Computed values

1. gaseous CF3CH2CHF2, name: 1,1,1,3,3-pentafluoropropane: B2GP-PLYP-D3(BJ)//ωB97X-D3(BJ) (remark: the ion is at best metastable) adiabatic ionisation potential (AIP) 12.06 eV
2. gaseous InH2(C2H4), name: (ethylene)dihydridoindium: ωB97M-V//ωB97X-D3(BJ) (remark: not checked against measurements) adiabatic ionisation potential (AIP) 6.08 eV
3. gaseous WO2(NEtMe), name: (ethylmethylamido)dioxotungsten: ωB97M-V//ωB97X-D3(BJ) (remark: not checked against measurements) IP_ad (cation rearranges during geometry optimization) 8.11 eV
4. gaseous NBr, name: nitrogen monobromide: B2GP-PLYP-D3(BJ)//ωB97X-D3(BJ) (remark: not checked against measurements; spin-contaminated) adiabatic ionisation potential (AIP) 10.61 eV
5. gaseous PtI, name: platinum monoiodide: B2GP-PLYP-D3(BJ)//ωB97X-D3(BJ) (remark: not checked against measurements; includes a large, rough spin-orbit shift; the ion may have a lower form) adiabatic ionisation potential (AIP) 8.80 eV
6. gaseous PF2Cl, name: chlorodifluorophosphine: PBE0-D3(BJ)//ωB97X-D3(BJ) (remark: not checked against measurements) adiabatic ionisation potential (AIP) 10.49 eV, adiabatic electron affinity (EA_a) 0.67 eV, VDE of the anion 3.40 eV
7. gaseous CH3NC(CH3)NCH2: ωB97M-V//ωB97X-D3(BJ) (remark: not checked against measurements) adiabatic ionisation potential (AIP) 8.37 eV
8. gaseous CuO, name: copper monoxide: PBE0-D3(BJ)//ωB97X-D3(BJ) adiabatic ionisation potential (AIP) 9.27 eV